Simulation summary

[the study of a defect in HSE06 (with r2SCAN's lattice and size correction)] BeCdSi2P4 [I-4], Nb_Si: defect's acceptor level by HSE06, above the valence-band top = 1.37 eV, defect's deepest level by HSE06, from the nearer band edge = 0.69 eV, Nb's donor level below the conduction-band bottom, by HSE06 = 1.38 eV
[the study of a defect in HSE06 (with r2SCAN+rVV10's lattice and size correction)] Pb2Se5 [P1], interstitial Na: defect's acceptor level by HSE06, above the valence-band top = 0.20 eV, defect's deepest level by HSE06, from the nearer band edge = 0.20 eV
[a hydrogen-like model (on r2SCAN+rVV10's band mass)] Bi3SbTe6 [P21/m], Vac_Sb (remark: a hydrogen-like estimate): defect's acceptor level by HSE06, above the valence-band top = 0.00 eV
[the study of a defect in HSE06 (with r2SCAN+rVV10's lattice and size correction)] BiSbTe3 [R3m], O_i: defect's acceptor level by HSE06, above the valence-band top = 0.20 eV, defect's deepest level by HSE06, from the nearer band edge = 0.20 eV
[the study of a defect in HSE06 (with r2SCAN's lattice and size correction)] Ag3NSeO3 [R3c], Cl_i: defect's acceptor level by HSE06, above the valence-band top = 0.76 eV, defect's deepest level by HSE06, from the nearer band edge = 0.76 eV
[the study of a defect in HSE06 (with r2SCAN's lattice and size correction)] Ca3Si2P4 [P21/c], Co_Si: defect's acceptor level by HSE06, above the valence-band top = 0.31 eV, defect's deepest level by HSE06, from the nearer band edge = 0.33 eV
[the study of a defect in HSE06 (on r2SCAN's structures)] K2Y2B2TeO10 [P21/c], Si on B's site: defect's acceptor level by HSE06, above the valence-band top = 3.61 eV, defect's deepest level by HSE06, from the nearer band edge = 1.48 eV, dopant donor level below the conduction-band bottom, by HSE06 = 1.48 eV
[the study of a defect in HSE06 (with r2SCAN's lattice and size correction)] erbium zirconium oxide (Er4Zr3O12) [P-1], Vac_O (remark: 4f levels left out): defect's acceptor level by HSE06, above the valence-band top = 5.20 eV, distance of the anion vacancy's deepest level from a band edge, by HSE06 = 1.92 eV
[the study of a defect in HSE06 (with r2SCAN's lattice and size correction)] Bi2(SeO3)2(SeO4) [C2/c], Po_Bi: defect's acceptor level by HSE06, above the valence-band top = 2.49 eV, defect's deepest level by HSE06, from the nearer band edge = 2.49 eV, dopant donor level below the conduction-band bottom, by HSE06 = 2.63 eV
[the study of a defect in HSE06 (with r2SCAN's lattice and size correction)] lutetium tungsten oxide (Lu6WO12) [R-3], Sn_Lu: defect's acceptor level by HSE06, above the valence-band top = 4.00 eV, defect's deepest level by HSE06, from the nearer band edge = 0.97 eV, Sn's donor level below the conduction-band bottom, by HSE06 = 0.97 eV
[the study of a defect in HSE06 (with r2SCAN+rVV10's lattice and size correction)] P4S6 [P21/c], Cl_S: defect's acceptor level by HSE06, above the valence-band top = 1.47 eV, defect's deepest level by HSE06, from the nearer band edge = 1.47 eV, dopant donor level below the conduction-band bottom, by HSE06 = 1.60 eV
[the study of a defect in HSE06 (with r2SCAN+rVV10's lattice and size correction)] LiMgN [Pnma], interstitial H: defect's acceptor level by HSE06, above the valence-band top = 2.33 eV, defect's deepest level by HSE06, from the nearer band edge = 1.16 eV, interstitial hydrogen's donor level below the conduction-band bottom, by HSE06 = 1.16 eV, formation energy of interstitial H⁺ at the valence-band top, from H2 gas, by HSE06 = -0.65 eV
[a hydrogen-like model (on r2SCAN+rVV10's band mass)] Bi2GeSe4 [R3m], Ge_Bi (remark: a hydrogen-like estimate): defect's acceptor level by HSE06, above the valence-band top = 0.00 eV
[the study of a defect in HSE06 (with r2SCAN+rVV10's lattice and size correction)] MgZn2Te3 [Cc], Fe on Zn's site: defect's acceptor level by HSE06, above the valence-band top = 2.14 eV, defect's deepest level by HSE06, from the nearer band edge = 0.45 eV
[the study of a defect in HSE06 (in r2SCAN+rVV10's lattice)] magnesium beryllium telluride (MgBeTe2) [I-42d], Co_Mg: defect's acceptor level by HSE06, above the valence-band top = 1.96 eV, defect's deepest level by HSE06, from the nearer band edge = 0.89 eV
[a hydrogen-like model (on r2SCAN+rVV10's band mass)] sulphotsumoite (Bi3Te2S), S_i (remark: a hydrogen-like estimate): defect's acceptor level by HSE06, above the valence-band top = 0.00 eV, defect's deepest level by HSE06, from the nearer band edge = 0.00 eV
[the study of a defect in HSE06 (with r2SCAN's lattice and size correction)] calcium gallium oxide (CaGa2O4) [Pna21], Sn_Ga: defect's acceptor level by HSE06, above the valence-band top = 4.10 eV, defect's deepest level by HSE06, from the nearer band edge = 0.84 eV, Sn's donor level below the conduction-band bottom, by HSE06 = 0.84 eV
[the study of a defect in HSE06 (with r2SCAN+rVV10's lattice and size correction)] bismuth magnesium oxide (Bi2Mg4O9) [P-3c1], H_i: defect's acceptor level by HSE06, above the valence-band top = 2.96 eV, defect's deepest level by HSE06, from the nearer band edge = 0.50 eV, interstitial hydrogen's donor level below the conduction-band bottom, by HSE06 = 0.50 eV, formation energy of interstitial H⁺ at the valence-band top, from H2 gas, by HSE06 = -2.22 eV
[the study of a defect in HSE06 (on r2SCAN's structures)] Na2Y2B2TeO10 [P21/c], Si_B: defect's acceptor level by HSE06, above the valence-band top = 3.06 eV, defect's deepest level by HSE06, from the nearer band edge = 1.97 eV, dopant donor level below the conduction-band bottom, by HSE06 = 1.97 eV
[the study of a defect in HSE06 (with r2SCAN+rVV10's lattice and size correction)] Sb2Si3O9 [P63/m], P_Si: defect's acceptor level by HSE06, above the valence-band top = 4.11 eV, defect's deepest level by HSE06, from the nearer band edge = 1.45 eV, dopant donor level below the conduction-band bottom, by HSE06 = 1.45 eV
[the study of a defect in HSE06 (with r2SCAN's lattice and size correction)] BaSm5Al3Si9ON20 [P1], H_i (remark: 4f levels left out): defect's acceptor level by HSE06, above the valence-band top = 1.98 eV, defect's deepest level by HSE06, from the nearer band edge = 1.98 eV, interstitial hydrogen's donor level below the conduction-band bottom, by HSE06 = 2.06 eV, formation energy of interstitial H⁺ at the valence-band top, from H2 gas, by HSE06 = -0.56 eV